the gas-phase reaction MoO2Br → MoOBr + O was studied in ωB97M-V//PBE0-D3(BJ) (remark: not checked against measurements), where its reaction enthalpy at 298 K equals 588.7 kJ/mol.
the gas-phase reaction SbH3 + HF → SbH2F + H2 was studied in ωB97M-V//PBE0-D3(BJ) (remark: not checked against measurements), where its reaction enthalpy at 298 K equals -16.8 kJ/mol, its Gibbs free energy change of the reaction at 298 K and 1 bar equals -14 kJ/mol, its Gibbs free energy change of the reaction at 500 K and 1 bar equals -13 kJ/mol and its Gibbs free energy change of the reaction at 700 K and 1 bar equals -12 kJ/mol.